Simulation summary

LAK ΔSCF on r²SCAN geometries run on a-InGaZnO (In:Ga:Zn = 4:1:1), defect-free, quenched sample 6 (remark: such values missed their lab check; a learned potential made the glass) finished: change in the mean binding-energy difference O 1s less In 3d (relative to crystalline In2O3) = 0.02 eV, change in the mean binding-energy difference O 1s less Ga 2p (relative to crystalline β-Ga2O3) = -0.44 eV, change in the mean binding-energy difference O 1s less Zn 2p (relative to crystalline ZnO) = -0.51 eV
HSE06 ΔSCF on r²SCAN geometries run on a-InGaZnO (In:Ga:Zn = 2:1:2), defect-free, quenched sample 5 (remark: such values missed their lab check; a learned potential made the glass) finished: change in the mean binding-energy difference O 1s less In 3d (relative to crystalline In2O3) = 0.02 eV, change in the mean binding-energy difference O 1s less Ga 2p (relative to crystalline β-Ga2O3) = -0.37 eV, change in the mean binding-energy difference O 1s less Zn 2p (relative to crystalline ZnO) = -0.36 eV